* orthorhombic MgNb2O4 in Pmma, #51, temperature: 300: Boltzmann equation in r²SCAN average κL at 300 K (BTE, r2SCAN) 25.32 W m⁻¹ K⁻¹
* hexagonal ZrBrCl in P-6m2, #187, temperature: 300: Boltzmann equation in r²SCAN+rVV10 average κL at 300 K (BTE, r2SCAN) 18.02 W m⁻¹ K⁻¹
* Cs2Zn10P3Br13 in Cm, temperature: 300: Boltzmann equation in r²SCAN+rVV10 average κL at 300 K (BTE, r2SCAN) 0.31 W m⁻¹ K⁻¹, lattice thermal conductivity along the least conductive direction at 300 K (BTE, r2SCAN) 0.29 W m⁻¹ K⁻¹, max/min LTC anisotropy at 300 K (DFT-r2SCAN + BTE) 1.12, r2SCAN+vdW average phonon linewidth-to-frequency ratio at 300 K 5.9 %, wave-like tunneling fraction of the lattice thermal conductivity at 300 K from r2SCAN with van der Waals corrections 53 %
* KP in P212121: Boltzmann equation in r²SCAN+rVV10 average κL at 300 K (BTE, r2SCAN) 1.16 W m⁻¹ K⁻¹